First-principles data

According to HSE06+BSE, Sr2MoO5 [No. 5] (under 6 GPa pressure) has an exciton binding energy (lowest direct state) of 2.028 eV, a first bright exciton energy EX of 3.139 eV and an index of refraction at 589 nm (excitons included) of 1.978.
At the PET-OMat-S (machine-learned potential) level, TaVMoCu [No. 216] shows an average volume per atom of 15.0 Å³/atom.
At the HSE level, Rb2NaAlCl6 [No. 225] shows a strong-absorption onset (α = 10 μm⁻¹) of 7.366 eV, a reflectance at 589 nm of 6.136 %, a n at 589 nm of 1.659, an extinction coefficient κ (λ = 589 nm) of 0.000, a n at 193 nm of 1.923 and an extinction coefficient κ (λ = 193 nm) of 0.065.
According to PET-MAD-S 1.6 (machine-learned potential), ordered SrSe0.75Te0.25 [No. 139] has a second-order elastic constant C44 of 20.64 GPa, a ν (Hill average) of 0.230, an isotropic aggregate VP of 4.135 km/s, a transverse sound velocity vt of the polycrystalline aggregate of 2.448 km/s and a θD from elastic constants of 253.1 K.
According to GGA-PBEsol, Ga2B3As3Sb2 [No. 44] (remark: without LO-TO splitting) has a highest Γ-point phonon frequency of 598 cm⁻¹.
At the HSE06+D3 level, Mg2BrI3 [Pm] (+3% uniaxial strain along [010], other dimensions held) shows a lowest zone-center optical phonon frequency (negative if imaginary) of 59.89 cm⁻¹.
At the r²SCAN level, KFeO6Cl [No. 149] shows a largest atomic spin magnetic moment of 1.683 μ_B.
At the PBEsol+DMFT level, Mg2NiO3 [No. 71] (uniaxial strain ∥ [100]: -0.5%) shows a largest paramagnetic-state d-shell local moment at long times of 1.882 μ_B and an instantaneous d-shell moment (maximum over sites) of 1.911 μ_B.
At the GGA-PBEsol level, Y4Sn2N [No. 139] shows a density of electronic states g(E) within roughly 0.2 eV on either side of the Fermi level of 0.792 states/eV per atom, a VRH shear modulus G of 38.42 GPa, a Young's modulus (Voigt–Reuss–Hill average) of 99.16 GPa, a second-order elastic constant C11 of 156.3 GPa, a second-order elastic constant C12 of 32.78 GPa and a second-order elastic constant C13 of 46.89 GPa.
At the GGA-PBEsol level, InGa2Sb3 [No. 36] shows a lowest zone-center optical phonon frequency (negative if imaginary) of 28.78 cm⁻¹, an orientation-averaged phonon thermal conductivity at 300 K of 9.963 W/m·K and a κl,avg (300 K, no isotope scattering) of 10.04 W/m·K.
At the r²SCAN level, GaAl3PNAs2 [No. 8] shows a density of 3.870 g cm⁻³, an average nearest-neighbor distance ⟨dNN⟩ of 2.155 angstrom, a cell length a of 7.480 angstrom, a unit-cell parameter b of 7.482 angstrom, a length of lattice vector c of 5.298 angstrom and a conventional unit cell angle β of 90.15 °.
At the r²SCAN level, RbAgZrF6 [No. 149] shows a computed energy gap of 3.89 eV.
At the r²SCAN level, ZnMoN2 [No. 194] (+1.5% equibiaxial strain in (10-10)) shows a computed energy gap of 0.35 eV.
According to GGA-PBEsol, In4S4TeSe [No. 44] has an orientationally averaged electronic relative permittivity εr,∞ of 5.632 and a n_avg (long-wavelength limit, mean over directions) of 2.373.
According to vdW-DF3-opt2, Cs3AuC4N4 [No. 161] has an effective mass of electrons of 1.56 m_0.
At the HSE level, Cs2SrCaI2Br4 [I4/mmm] shows a computed energy gap of 5.11 eV.